compound & system & method & remark & transition state (TS) energy with the non-interacting neutral passivated defect and HF gas molecule as the reference [eV] \\
\hline
gallium dangling bond back-bonded to three nitrogen atoms near the interface of SiO₂ on polar GaN faces & 0.7 Å into the GaN from interface 1, the Ga face, (0001), of GaN against SiO2, total charge 0, reaction: among the atoms of Ga-H + HF, a step that breaks Ga-H and F-H and forms Ga-F, Ga-H and H-H & r2SCAN & one path at one site in one model; a more direct path may be much lower; an end point may not be fully relaxed; r2SCAN's zero-point terms may not suit the hybrids; not checked against measurements & -0.60 \\
threefold-coordinated Si atom bonded to two Si and one O, close to the HfSiO₄/Si(001) interface & 0.6 Å into the Si from interface 2, the lower (001) face of Si against HfSiO4, total charge 0, reaction: Si-H + HF → Si-F + H2 & RPBE & one path at one site in one model; an end point may not be fully relaxed; more than one step, with one saddle converged; HSE06 and r2SCAN have different tops; not checked against measurements & 1.56 \\